| Compound | Symmetry | Method | Remark | B/G | Longitudinal acoustic velocity [km s⁻¹] | Shear-wave speed c_s [km s⁻¹] | Average speed of sound [km s⁻¹] | Debye characteristic temperature [K] | κ_ph,min [W/mK] |
|---|---|---|---|---|---|---|---|---|---|
| HfZrSi | Ima2 | DFT (r2SCAN) | metallic, and in good metals electrons carry most of the heat | 1.36 | 5.64 | 3.44 | 3.80 | 424 | 0.98 |
| NbFePt6 | No. 123 | DFT (r2SCAN) | metallic, and in good metals electrons carry most of the heat | 2.68 | 4.61 | 2.30 | 2.58 | 311 | 0.84 |